amorphous InGaZnO4 surface with OH at an areal density of 6.9 nm⁻², surface Ga atom (bonded to 3 O, and to N of the adsorbate; 1.0 Å below the adsorbate-free surface's top heavy atom) beside reacted Zr(NMe2)4 (turned into C8H25N4Zr (with H from the slab, on Ga and O)), surface coverage 0.86 nm⁻² by r²SCAN+rVV10 (remark: one small patch, and a learned potential made the glass; the surface is metastable, as it has a lower form; other products may be lower) -> shortest bond length Ga-O 1.84 Å, longest bond length Ga-O 1.88 Å, bond length Ga-N (to the adsorbate) 1.96 Å